{"compound": "gaseous Ir(acac)⁻", "system": "quartet, anion of: (acetylacetonato)iridium", "method": "ωB97X-D3(BJ)", "remark": "a ground state's spin is unsure", "shortest Ir–O bond length (central atom to ligand) [angstrom]": 2.198, "center-to-ligand d_max(Ir–O) [angstrom]": 2.204, "θ(O–Ir–O) [degrees]": 87}
{"compound": "gaseous Ir(acac)(C2H4)⁺", "system": "doublet, cation of: (acetylacetonato)(ethylene)iridium", "method": "ωB97X-D3(BJ)", "shortest Ir–O bond length (central atom to ligand) [angstrom]": 1.937, "center-to-ligand d_max(Ir–O) [angstrom]": 1.982, "Ir(center)–C(ligand) distance [angstrom]": 2.142, "smallest C2H4-Ir-O angle [degrees]": 89, "largest C2H4-Ir-O angle [degrees]": 176, "θ(O–Ir–O) [degrees]": 95}